DFT results

Q: What does GGA-PBE give for a neutral H interstitial in spinel CdIn2O4 [Fd-3m] (28-atom cell, from the pure elements)?
A: The ΔE_f is 0.5 eV.

Q: What does DFT-LDA give for a (11-20)-oriented surface of MnNiAl [P63/mmc] (film thickness 4.1 Å)?
A: The work function is 4.7 eV.

Q: What does PBE+D3(BJ) give for TaWMo2Se8 [P3m1]?
A: The cell length a is 3.318 Å and the lattice parameter c is 25.40 Å.

Q: What does HSE06@PBE give for the (110) surface of CaHF [F-43m] (9.7 Å film)?
A: The E_vac − E_VBM is 5.7 eV.

Task: estimate the GGA-PBEsol result for the (111) surface of PtIn2 [Fm-3m] (3.7 Å film).
Answer: electronic density of states near the Fermi level (within about 0.2 eV) 0.696 states/eV per atom

Q: What does GGA-PBEsol give for a (001)-oriented surface of pyrite-type HAlO2 (film thickness 7.1 Å)?
A: The geometric slab thickness excluding atomic radii is 6.103 Å and the smallest interatomic separation is 1.024 Å.

Q: What does r²SCAN give for a neutral N interstitial in C15 Laves phase BaPd2 [Fd-3m] (24-atom cell) (remark: doubtful)?
A: The electronic density of states near the Fermi level (within about 0.4 eV) is 0.269 states/eV per atom.

Q: What does r2SCAN+rVV10 give for CoMoS2Se2 [Cm]?
A: The theoretical band gap E_g is 0.0 eV.